Computed values

Crystal & Symmetry & System & Method & Remark & Result & experiment \\
\hline
Co4Cu5 & I4/mmm & - & MACE-MPA-0 (machine-learned potential) & - & shear modulus (Hill average) 66.84 GPa; Young's modulus (Hill average) 175.1 GPa; elastic constant C11 263.5 GPa; elastic constant C12 69.14 GPa; elastic constant C13 127.9 GPa; elastic constant C33 202.1 GPa & - \\
Nb-W-Mo-Co compound Nb2WMoCo8 & P3m1 & - & SevenNet-l3i5 (machine-learned potential) & - & shear modulus (Hill average) 76.82 GPa; Young's modulus (Hill average) 208.5 GPa; elastic constant C11 369.2 GPa; elastic constant C12 184.1 GPa; elastic constant C13 181.4 GPa; elastic constant C33 361.5 GPa & - \\
Li3VO4 & I-43m & - & SevenNet-0 (machine-learned potential) & - & shear modulus (Hill average) 39.51 GPa; Young's modulus (Hill average) 100.3 GPa; elastic constant C11 99.92 GPa; elastic constant C12 58.80 GPa; elastic constant C44 61.07 GPa; Poisson's ratio (Hill average) 0.269 & - \\
Ni-Pd-Cu-Sn compound Ni2PdCuSn4 & P-3m1 & - & SevenNet-l3i5 (machine-learned potential) & - & shear modulus (Hill average) 19.34 GPa; Young's modulus (Hill average) 54.42 GPa; elastic constant C11 112.0 GPa; elastic constant C12 98.33 GPa; elastic constant C13 75.33 GPa; elastic constant C33 154.7 GPa & - \\
gold cadmium aluminum telluride (AuCdAlTe3) & Cm & - & DFT-r2SCAN & - & shear modulus (Hill average) 17.18 GPa; Young's modulus (Hill average) 46.10 GPa; Poisson's ratio (Hill average) 0.342; longitudinal speed of sound in a polycrystal 3.378 km/s; transverse speed of sound in a polycrystal 1.656 km/s & - \\
Cr-Ni compound Cr3Ni2 & P4/mmm & - & DFT-PBEsol & doubtful & shear modulus (Hill average) 65.83 GPa; Young's modulus (Hill average) 176.7 GPa; elastic constant C11 248.8 GPa; elastic constant C12 192.2 GPa; elastic constant C13 168.6 GPa; elastic constant C33 182.4 GPa & - \\
barium zinc bismuth hydride (BaZnBiH) & P3m1 & lattice parameters set to SrZnBiH values & PET-OMat-S (machine-learned potential) & - & shear modulus (Hill average) 30.91 GPa; Young's modulus (Hill average) 77.61 GPa; elastic constant C11 113.0 GPa; elastic constant C12 36.32 GPa; elastic constant C13 33.34 GPa; elastic constant C33 63.36 GPa & - \\
NaO2I & C2/c & - & MACE-MPA-0 (machine-learned potential) & - & shear modulus (Hill average) 12.20 GPa; Young's modulus (Hill average) 31.11 GPa; Poisson's ratio (Hill average) 0.275; longitudinal speed of sound in a polycrystal 3.093 km/s; transverse speed of sound in a polycrystal 1.723 km/s; elastic Debye temperature 216.4 K & - \\
Ga5N2PAs2 & R3m & - & PET-MAD-S 1.6 (machine-learned potential) & - & shear modulus (Hill average) 52.71 GPa; Young's modulus (Hill average) 133.6 GPa; elastic constant C11 160.1 GPa; elastic constant C12 61.12 GPa; elastic constant C13 51.64 GPa; elastic constant C33 216.6 GPa & - \\
RuGe4 & P3121 & - & DFT-PBEsol & - & shear modulus (Hill average) 40.53 GPa; Young's modulus (Hill average) 108.6 GPa; elastic constant C11 146.9 GPa; elastic constant C12 92.67 GPa; elastic constant C13 84.62 GPa; elastic constant C33 209.5 GPa & - \\
Ga6AlN3As4 & R3m & - & PET-OMat-S (machine-learned potential) & - & shear modulus (Hill average) 39.30 GPa; Young's modulus (Hill average) 101.1 GPa; elastic constant C11 122.9 GPa; elastic constant C12 53.08 GPa; elastic constant C13 45.93 GPa; elastic constant C33 181.9 GPa & - \\
TaNb3Pd2Si4 & Cm & - & PET-OMat-S (machine-learned potential) & - & shear modulus (Hill average) 90.36 GPa; Young's modulus (Hill average) 234.1 GPa; Poisson's ratio (Hill average) 0.295; longitudinal speed of sound in a polycrystal 6.082 km/s; transverse speed of sound in a polycrystal 3.277 km/s; elastic Debye temperature 436.9 K & - \\
niobium oxide (NbO2) & C2/m & - & MACE-MPA-0 (machine-learned potential) & - & shear modulus (Hill average) 40.31 GPa; Young's modulus (Hill average) 111.8 GPa; energy relative to the I41/a structure 35.49 meV/atom; Poisson's ratio (Hill average) 0.386; longitudinal speed of sound in a polycrystal 6.642 km/s; transverse speed of sound in a polycrystal 2.862 km/s & NbO2 (tetragonal, I41/a): shear modulus 97.19 GPa (296 K, Hill average from single-crystal constants, ultrasonic pulse), Poisson's ratio 0.319 (296 K, Hill average from single-crystal constants, ultrasonic pulse), longitudinal speed of sound 7.877 km/s (298 K, Hill average from single-crystal constants, ultrasonic pulse), transverse speed of sound 4.041 km/s (296 K, Hill average from single-crystal constants, ultrasonic pulse) \\
W3TaSi8 & Cmmm & - & MACE-MPA-0 (machine-learned potential) & - & shear modulus (Hill average) 180.9 GPa; Young's modulus (Hill average) 445.1 GPa; Poisson's ratio (Hill average) 0.230; longitudinal speed of sound in a polycrystal 7.305 km/s; transverse speed of sound in a polycrystal 4.327 km/s; elastic Debye temperature 596.3 K & - \\
Fe-Pt-Pd compound Fe3Pt2Pd5 & P4/mmm & - & SevenNet-l3i5 (machine-learned potential) & - & shear modulus (Hill average) 63.38 GPa; Young's modulus (Hill average) 171.4 GPa; elastic constant C11 358.6 GPa; elastic constant C12 69.93 GPa; elastic constant C13 152.8 GPa; elastic constant C33 267.9 GPa & - \\
Na3CrF6 & P-31c & - & DFT-PBEsol & - & shear modulus (Hill average) 17.87 GPa; Young's modulus (Hill average) 46.56 GPa; elastic constant C11 65.09 GPa; elastic constant C12 31.38 GPa; elastic constant C13 23.98 GPa; elastic constant C33 65.55 GPa & - \\
Ni-Ag-Pb-Bi compound Ni3AgPb2Bi & Cm & - & MACE-MPA-0 (machine-learned potential) & - & shear modulus (Hill average) 24.79 GPa; Young's modulus (Hill average) 66.85 GPa; Poisson's ratio (Hill average) 0.348; longitudinal speed of sound in a polycrystal 3.112 km/s; transverse speed of sound in a polycrystal 1.501 km/s; elastic Debye temperature 186.4 K & - \\
Fe-Rh-Al compound FeRh2Al3 & P4/mmm & - & DFT-r2SCAN & - & shear modulus (Hill average) 130.7 GPa; Young's modulus (Hill average) 325.0 GPa; elastic constant C11 377.4 GPa; elastic constant C12 122.0 GPa; elastic constant C13 130.5 GPa; elastic constant C33 377.9 GPa & - \\
Hf3TeS5 & P31m & - & PET-OMAD-S+D3(BJ) (machine-learned potential) & - & shear modulus (Hill average) 31.75 GPa; Young's modulus (Hill average) 76.45 GPa; elastic constant C11 125.9 GPa; elastic constant C12 21.88 GPa; elastic constant C13 14.50 GPa; elastic constant C33 59.64 GPa & - \\
V2PdAu & P4/mmm & on the lattice of V2PdCu & PET-OMat-S (machine-learned potential) & - & shear modulus (Hill average) 124.6 GPa; Young's modulus (Hill average) 329.3 GPa; elastic constant C11 414.7 GPa; elastic constant C12 336.7 GPa; elastic constant C13 208.4 GPa; elastic constant C33 446.6 GPa & - \\
barium gold mercury antimonide (Ba3Au2Hg2Sb4) & P-3m1 & - & PET-OMAD-S (machine-learned potential) & - & shear modulus (Hill average) 18.76 GPa; Young's modulus (Hill average) 49.31 GPa; elastic constant C11 89.15 GPa; elastic constant C12 33.74 GPa; elastic constant C13 28.25 GPa; elastic constant C33 53.50 GPa & - \\
Ti-Mo-Ru compound Ti3MoRu2 & P4/mmm & - & SevenNet-0 (machine-learned potential) & - & shear modulus (Hill average) 42.20 GPa; Young's modulus (Hill average) 118.3 GPa; elastic constant C11 268.9 GPa; elastic constant C12 167.8 GPa; elastic constant C13 165.7 GPa; elastic constant C33 265.8 GPa & - \\
silver gallium sulfide (AgGaS2) & R-3m & - & DFT-r2SCAN & - & shear modulus (Hill average) 17.17 GPa; Young's modulus (Hill average) 47.78 GPa; elastic constant C11 107.4 GPa; elastic constant C12 38.36 GPa; elastic constant C13 38.01 GPa & AgGaS2 (I-42d): shear modulus 19 GPa, Young's modulus 52 GPa \\
magnesium cadmium zinc oxide (MgCdZn2O4) & Pmm2 & - & MACE-MPA-0 (machine-learned potential) & - & shear modulus (Hill average) 33.92 GPa; Young's modulus (Hill average) 92.15 GPa; Poisson's ratio (Hill average) 0.358; longitudinal speed of sound in a polycrystal 5.459 km/s; transverse speed of sound in a polycrystal 2.564 km/s; elastic Debye temperature 362.4 K & - \\